Computed values

LaMg2Ni9(02-21) surface (R-3m, rhombohedral) was studied in DFT-r2SCAN, where its adsorption energy of H by r2SCAN equals -0.85 eV, its adsorption energy of CO by r2SCAN equals -2.59 eV and its adsorption energy of H less that of CO by r2SCAN equals 1.74 eV. The (001) surface of Ni11Ru11Al20Te2 (P-4m2) was studied in DFT-r2SCAN, where its adsorption energy of H by r2SCAN equals 0.14 eV, its adsorption energy of OOH by r2SCAN equals 4.80 eV and its adsorption energy of H less that of OOH by r2SCAN equals -4.66 eV. Co3NiGe4(011) surface (Pm, monoclinic) (slab: large) was studied in DFT-r2SCAN, where its adsorption energy of H by r2SCAN equals -0.39 eV, its adsorption energy of S by r2SCAN equals -1.31 eV and its adsorption energy of H less that of S by r2SCAN equals 0.92 eV. Within DFT-r2SCAN, IrO2(0001) surface (P-3m1, trigonal) (slab: large) is found to have an adsorption energy of H by r2SCAN of -0.77 eV. The (001) surface of SrLa22ThOTe47 (P1) was studied in DFT-r2SCAN, where its adsorption energy of H by r2SCAN equals 0.03 eV, its adsorption energy of NH2 by r2SCAN equals -0.88 eV and its adsorption energy of H less that of NH2 by r2SCAN equals 0.92 eV. Within DFT-r2SCAN, Ti2ZnBi(001) surface (I4/mmm, tetragonal) (slab: large) is found to have an adsorption energy of H by r2SCAN of -0.75 eV. Within DFT-r2SCAN, NiPtSi(111) surface (P4/nmm, tetragonal) (slab: large) is found to have an adsorption energy of H by r2SCAN of -0.42 eV, an adsorption energy of S by r2SCAN of -1.36 eV and an adsorption energy of H less that of S by r2SCAN of 0.94 eV. Within DFT-r2SCAN, the (012) surface of Ni4InSn3 (Pmmn) (slab: large) is found to have an adsorption energy of H by r2SCAN of -0.43 eV. Within DFT-r2SCAN, CeMnSi(001) surface (P4/nmm, tetragonal) is found to have an adsorption energy of H by r2SCAN of -0.44 eV, an adsorption energy of N by r2SCAN of -1.77 eV and an adsorption energy of H less that of N by r2SCAN of 1.32 eV. The (001) surface of Ag2Te2S (C2/m) was studied in DFT-r2SCAN, where its adsorption energy of H by r2SCAN equals -0.01 eV, its adsorption energy of CO by r2SCAN equals -0.20 eV and its adsorption energy of H less that of CO by r2SCAN equals 0.19 eV. Within DFT-r2SCAN, Li2Au3(121) surface (P4/m, tetragonal) (slab: large) is found to have an adsorption energy of H by r2SCAN of -0.04 eV, an adsorption energy of S by r2SCAN of -0.89 eV and an adsorption energy of H less that of S by r2SCAN of 0.85 eV. Within DFT-r2SCAN, CoTe(0001) surface (P-3m1, trigonal) (slab: large) is found to have an adsorption energy of H by r2SCAN of 0.48 eV, an adsorption energy of CO by r2SCAN of -0.04 eV and an adsorption energy of H less that of CO by r2SCAN of 0.52 eV. The (0001) surface of Ta3Ga2N2 (P-6m2) (slab: large) was studied in DFT-r2SCAN, where its adsorption energy of H by r2SCAN equals -0.64 eV. Within DFT-r2SCAN, D019 Ni3Sn(0001) surface (slab: large) is found to have an adsorption energy of H by r2SCAN of -0.92 eV, an adsorption energy of S by r2SCAN of -1.86 eV and an adsorption energy of H less that of S by r2SCAN of 0.94 eV. Within DFT-r2SCAN, FeCuAl2(110) surface (Fm-3m, cubic) (slab: large) is found to have an adsorption energy of H by r2SCAN of -0.28 eV, an adsorption energy of CH3 by r2SCAN of 0.84 eV and an adsorption energy of H less that of CH3 by r2SCAN of -1.12 eV. The (001) surface of CaYNi4Si4 (P4mm) was studied in DFT-r2SCAN, where its adsorption energy of H by r2SCAN equals -0.32 eV, its adsorption energy of N by r2SCAN equals -1.59 eV and its adsorption energy of H less that of N by r2SCAN equals 1.27 eV.